DFT results

PBEsol+D3(BJ) run on orthorhombic ordered ZnS₀.₅Se₀.₅ (space group Pmn2₁) (remark: doubtful: it includes the strain energy of another functional's geometry) finished: ΔE relative to the Pm configuration = -2.339 meV atom⁻¹
WC run on monoclinic Mg1 Na2 S3 Se1 Zr1 (space group C2/m), C2/m chemical order, 50% hetero-pairs (remark: doubtful: it includes the strain energy of another functional's geometry) finished: ΔE relative to the Pm configuration = -4.835 meV atom⁻¹
GGA-PBEsol run on triclinic Ac1 La1 Se1 Te3 Tl2 (space group P1) finished: ΔE relative to the Pm configuration = -2.987 meV atom⁻¹
SOGGA11 run on monoclinic Ga1 In3 S1 Se2 Te1 (space group Cm), Cm chemical order, 50% hetero-pairs (remark: doubtful: it includes the strain energy of another functional's geometry) finished: ΔE relative to the Pm configuration = 4.931 meV atom⁻¹
GGA-PBEsol run on monoclinic Ge1 Ni1 Rh1 Si3 (space group P2/m) finished: ΔE relative to the Pm configuration = 11.52 meV atom⁻¹
MACE-MPA-0 (machine-learned potential) run on triclinic Ni2 Pd1 Pt1 Si4 (space group P1), P1 chemical order, 33% hetero-pairs finished: ΔE relative to the Pm configuration = -1.414 meV atom⁻¹
r2SCAN meta-GGA run on monoclinic La2 Na1 S1 Se3 Tl1 (space group C2/m), C2/m chemical order, 42% hetero-pairs finished: ΔE relative to the Pm configuration = 6.005 meV atom⁻¹
HSE06+D3 run on monoclinic H2 S1 Se3 V2 (space group Cm) finished: ΔE relative to the Pm configuration = -0.930 meV atom⁻¹
DFT-LDA run on monoclinic Na2 S3 Sb2 Se1 (space group C2/m) (remark: doubtful: it includes the strain energy of another functional's geometry) finished: ΔE relative to the Pm configuration = -12.14 meV atom⁻¹
MACE-MPA-0 (machine-learned potential) run on monoclinic ordered Mg₀.₅Zn₀.₅O (space group Cm) finished: ΔE relative to the Pm configuration = 2.122 meV atom⁻¹
MACE-MPA-0 (machine-learned potential) run on triclinic ordered Mo₀.₂₅W₀.₇₅Te₂ (space group P1̄) (remark: doubtful: it includes the strain energy of another functional's geometry) finished: ΔE relative to the Pm configuration = -1.558 meV atom⁻¹
r2SCAN meta-GGA run on monoclinic ordered InTe₀.₂₅S₀.₇₅ (space group C2/m), Cm chemical order, 0% hetero-pairs finished: ΔE relative to the Pm configuration = 6.198 meV atom⁻¹
DFT-LDA run on monoclinic Ge1 Pb3 Se4 (space group Pm), ordered variant in P1 (remark: doubtful: it includes the strain energy of another functional's geometry) finished: ΔE relative to the Pm configuration = 0.037 meV atom⁻¹
GGA-PBEsol run on orthorhombic Ga1 In1 N4 Sn1 Zn1 (space group Aem2), Cm chemical order, 100% hetero-pairs finished: ΔE relative to the Pm configuration = -39.55 meV atom⁻¹